- homogeneous gas-phase protolytic reaction between HfFI₃ and HF producing HfF₂I₂ and HI: r²SCAN-D4//ωB97X-D3(BJ) (remark: the same calculation in ωB97M-V missed its lab check on transition metals' reaction enthalpies) ΔHr(T = 298 K) -44.1 kJ/mol
- the gas-phase ligand exchange IrH2F4 + AlH3 → IrH3F3 + AlH2F: CCSD(T)//ωB97X-D3(BJ) (remark: not checked against measurements; a species has a lower, rearranged form; strong spin-orbit coupling is left out; a species is a high-lying quartet, not what would really form) ΔHr(T = 298 K) -121.2 kJ/mol
- gas-phase ligand exchange Co(tmeda)Cl2 + SiH3N(CH3)2 → Co(N(CH3)2)(tmeda)Cl + SiH3Cl, tmeda: tetramethylethylenediamine: PW6B95-D3(BJ)//ωB97X-D3(BJ) (remark: not checked against measurements) ΔHr(T = 298 K) 89.7 kJ/mol
- the gas-phase ligand exchange CoCl2 + AlI3 → CoClI + AlClI2: ωB97M-V//ωB97X-D3(BJ) (remark: not checked against measurements) ΔHr(T = 298 K) -24.8 kJ/mol, ΔG of reaction at 100 °C and 1 bar -31.0 kJ/mol, ΔG of reaction at 200 °C and 1 bar -32.9 kJ/mol, ΔG of reaction at 300 °C and 1 bar -34.7 kJ/mol, ΔG of reaction at 400 °C and 1 bar -36.5 kJ/mol
- exchange reaction Rh(CH₃)Cl₂(g) + Al(CH₃)₃(g) → Rh(CH₃)₂Cl(g) + Al(CH₃)₂Cl(g): ωB97M-V//ωB97X-D3(BJ) (remark: not checked against measurements) ΔHr(T = 298 K) -111.6 kJ/mol, ΔG of reaction at 100 °C and 1 bar -110.1 kJ/mol, ΔG of reaction at 200 °C and 1 bar -110.2 kJ/mol, ΔG of reaction at 300 °C and 1 bar -110.5 kJ/mol, ΔG of reaction at 400 °C and 1 bar -110.8 kJ/mol
- gas-phase protolysis Ru(Me-amd)2(CO)2 + HCl → Ru(Me-amd)Cl(CO)2 + HMe-amd, HMe-amd: N,N'-dimethylacetamidine, Me-amd: N,N'-dimethylacetamidinate: PW6B95-D3(BJ)//ωB97X-D3(BJ) (ωB97X-V for some structures) (remark: the same calculation in ωB97M-V missed its lab check on transition metals' reaction enthalpies) ΔHr(T = 298 K) 24.6 kJ/mol
- gas-phase ligand exchange Hf(N(CH3)2)3Cp + SiH2Cl2 → Hf(N(CH3)2)2CpCl + SiH2ClN(CH3)2: PW6B95-D3(BJ)//ωB97X-D3(BJ) (remark: not checked against measurements) ΔHr(T = 298 K) -95.1 kJ/mol
- homogeneous gas-phase protolytic reaction between PtF₆ and CH₃SH producing Pt(CH₃S)F₅ and HF: PW6B95-D3(BJ)//ωB97X-D3(BJ) (remark: the same calculation in ωB97M-V missed its lab check on transition metals' reaction enthalpies; a species has a lower, rearranged form; strong spin-orbit coupling is left out; a species is a high-lying triplet, not what would really form) ΔHr(T = 298 K) -265.9 kJ/mol
- gas-phase Cl₂ activation by RhCl(CO) through oxidative addition to yield RhCl₃(CO): ωB97M-V//ωB97X-D3(BJ) (remark: this method missed its lab check on transition metals' reaction enthalpies) ΔHr(T = 298 K) -184.4 kJ/mol, ΔG of reaction at 100 °C and 1 bar -131.6 kJ/mol, ΔG of reaction at 200 °C and 1 bar -117.2 kJ/mol, ΔG of reaction at 300 °C and 1 bar -103.0 kJ/mol, ΔG of reaction at 400 °C and 1 bar -88.8 kJ/mol
- homogeneous gas-phase protolytic reaction between MoO(OH)₃Cl and H₂O producing MoO(OH)₄ and HCl: PBE0-D3(BJ)//ωB97X-D3(BJ) (remark: the same calculation in ωB97M-V missed its lab check on transition metals' reaction enthalpies) ΔHr(T = 298 K) 37.6 kJ/mol
- ligand-exchange reaction HfI₄ + Al(N(CH₃)₂)3 → Hf(N(CH₃)₂)I3 + Al(N(CH₃)₂)2I in the gas phase: ωB97M-V//ωB97X-D3(BJ) (remark: not checked against measurements) ΔHr(T = 298 K) -30.6 kJ/mol, ΔG of reaction at 100 °C and 1 bar -44.7 kJ/mol, ΔG of reaction at 200 °C and 1 bar -48.4 kJ/mol, ΔG of reaction at 300 °C and 1 bar -52.1 kJ/mol, ΔG of reaction at 400 °C and 1 bar -55.9 kJ/mol
- gas-phase abstraction pathway from B(CH₃)₃ + CH₃ to B(CH₂)(CH₃)₂ + CH₄: r²SCAN-D4//ωB97X-D3(BJ) ΔHr(T = 298 K) -33.8 kJ/mol
- the gas-phase ligand exchange InCl3 + In(CH3)3 → In(CH3)Cl2 + In(CH3)2Cl: r²SCAN-D4//ωB97X-D3(BJ) (remark: not checked against measurements) ΔHr(T = 298 K) -66.4 kJ/mol
- the gas-phase ligand exchange SiH2Br2 + AlH3 → SiH3Br + AlH2Br: r²SCAN-D4//ωB97X-D3(BJ) (remark: not checked against measurements) ΔHr(T = 298 K) -76.7 kJ/mol
- gas-phase protolysis Rh(acac)(cod) + (CH3)3CNH2 → Rh((CH3)3CNH)(cod) + Hacac, Hacac: acetylacetone (enol), acac: acetylacetonate, cod: 1,5-cyclooctadiene: PW6B95-D3(BJ)//ωB97X-D3(BJ) (remark: the same calculation in ωB97M-V missed its lab check on transition metals' reaction enthalpies) ΔHr(T = 298 K) 150.4 kJ/mol
- the gas-phase abstraction Zn(C2H5)2 + Cl → Zn(CH3CH)(C2H5) + HCl: PBE0-D3(BJ)//ωB97X-D3(BJ) ΔHr(T = 298 K) -39.5 kJ/mol
- homogeneous gas-phase protolytic reaction between Sn(CH₃)(OH)₃ and H₂O producing Sn(OH)₄ and CH₄: PBE0-D3(BJ)//ωB97X-D3(BJ) ΔHr(T = 298 K) -22.6 kJ/mol
- gas-phase ligand exchange NbCp(CO)4 + Al(CH3)3 → Nb(CH3)(CO)4 + Al(CH3)2Cp: PBE0-D3(BJ)//ωB97X-D3(BJ) (remark: not checked against measurements) ΔHr(T = 298 K) 240.4 kJ/mol
- gas-phase reaction Al(CH3CH(CH3)O)(CH3)2 + Si(NH2)(OSiH3)3 → Al(CH3CH(CH3)O)(CH3)(NH2) + Si(CH3)(OSiH3)3, second reactant: a molecular model of an amino group on oxide; surface modeled: silicon oxynitride: CCSD(T)//ωB97X-D3(BJ) (remark: not checked against measurements) ΔHr(T = 298 K) -30.3 kJ/mol
- exchange reaction WBr₅(g) + Al(CH₃)₂Cl(g) → WBr₄Cl(g) + Al(CH₃)₂Br(g): PW6B95-D3(BJ)//ωB97X-D3(BJ) (remark: not checked against measurements; strong spin-orbit coupling is left out) ΔHr(T = 298 K) 3.1 kJ/mol
- the gas-phase oxidative addition Ru(tmm)(CO)2 + Cl2 → Ru(tmm)Cl2(CO)2, tmm: trimethylenemethane: CCSD(T)//ωB97X-D3(BJ) (remark: the same calculation in ωB97M-V missed its lab check on transition metals' reaction enthalpies; a species has a lower, rearranged form) ΔHr(T = 298 K) -194.2 kJ/mol
- vapor-phase SiHCl insertion into a bond of WO₂Cl₂ producing WO₂(SiHCl₂)Cl: ωB97M-V//ωB97X-D3(BJ) (remark: this method missed its lab check on transition metals' reaction enthalpies) ΔHr(T = 298 K) -156.6 kJ/mol, ΔG of reaction at 100 °C and 1 bar -95.2 kJ/mol, ΔG of reaction at 200 °C and 1 bar -77.7 kJ/mol, ΔG of reaction at 300 °C and 1 bar -60.1 kJ/mol, ΔG of reaction at 400 °C and 1 bar -42.5 kJ/mol
- homogeneous gas-phase protolytic reaction between PtClF(CO)₂ and HF producing PtF₂(CO)₂ and HCl: PW6B95-D3(BJ)//ωB97X-D3(BJ) (remark: the same calculation in ωB97M-V missed its lab check on transition metals' reaction enthalpies) ΔHr(T = 298 K) 64.0 kJ/mol
- gas-phase protolysis Al(CH3CH(CH3)O)(CH3)2 + CH3C(O)OH → Al(CH3C(O)O)(CH3)2 + CH3CH(CH3)OH: r²SCAN-D4//ωB97X-D3(BJ) ΔHr(T = 298 K) -76.8 kJ/mol